{"compound": "third transition state in the aqueous cleavage of the Ge-O bond of Ge(OH)3-OGeH3 (a cluster model of GeO2) by H2O2 (keeping its O-O bond)", "system": "3 further explicit waters, etchant at 1 mol/L, associative path; at this point: H transfer", "method": "ωB97M-V/SMD//B3LYP-D4", "Ge-O Wiberg bond order (bond to the leaving group)": 0.55, "intrinsic atomic orbital charge on the central Ge [e]": 1.71, "intrinsic atomic orbital charge on the leaving O [e]": -0.87}
{"compound": "the gas-phase reaction AsCl2(OEt) → AsCl2 + OEt", "method": "ωB97M(2)//PBE0-D3(BJ)", "remark": "not checked against measurements", "bond dissociation enthalpy at 298 K [kJ/mol]": 319.1}
{"compound": "a-InGaZnO (In:Ga:Zn = 2:1:3)", "system": "O atom (bonded to 1 In, 1 Ga and 1 Zn; 2.63 Å from the defect) at an O vacancy holding one H (charge +1; as H on metal; the missing O was bonded to 1 In, 2 Ga and 1 Zn; nearest metals Ga at 1.8 Å, Zn at 2.0 Å, Ga at 2.3 Å, In at 2.6 Å and In at 3.3 Å)", "method": "r2SCAN", "remark": "such values missed their lab check; a learned potential made the glass; the sign means little, as η is near 1", "quadrupole coupling C_Q of ¹⁷O [MHz]": 4.84, "field-gradient asymmetry η": 0.99}
{"compound": "V_O with added S near the a-HfO₂/a-InGa₃Zn₂O₈ interface", "system": "0.2 Å into the a-HfO₂ from interface 1", "method": "HISS", "remark": "one site in one model; a metastable level in HSE06; includes a wider rearrangement of the stack; the same calculation in HSE06 missed its lab check", "transition level above valence band of amorphous InGa3Zn2O8 (+1/0) [eV]": 2.38}